DFT results

Crystal, Space group, System, Theory, Remark, net spin magnetisation per cell [μ_B], Highest spin moment of any atom [μ_B]
TiVO3, "R3c, #161", "hafnium incorporated on the titanium sublattice, sublattice concentration 1/8", DFT (PBE), -, 0.001, 1.864
MnCr2O4, F-43m, "Ge substituting for Cr, 1 in 8", DFT (PBE), "doubtful: the moment doesn't fit the electron count, so bands are partly filled on this k-mesh", 20.13, 4.421
SnGeO4, "P2/c, #13", "neutral germanium-site vacancy, 24-site supercell", r2SCAN+D3(BJ)-ATM, -, 4, 0.764
CdMg2O3, "I-4m2, #119", "neutral magnesium-site vacancy, 30-site supercell", DFT (PBE), -, 2, 0.366
MgCdZn4O6, "P3m1, #156", "neutral zinc-site vacancy (site 1 of 4), 36-site supercell", PBE+D3, "doubtful: the moment doesn't fit the electron count, so bands are partly filled on this k-mesh", 1.788, 0.379
Sr2GaVO6, "Fm-3m, #225", "chlorine incorporated on the oxygen sublattice, sublattice concentration 1/24", DFT (PBE), -, 1, 0.688
2H-molybdenum(IV) selenide, -, "antimony incorporated on the molybdenum sublattice, sublattice concentration 1/8", rev-vdW-DF2, -, 0.996, 0.235
T2-MgAl2C2, -, "neutral antisite carbon on the aluminum sublattice, 30-site supercell", HSE06 hybrid DFT, doubtful, 0.500, 0.109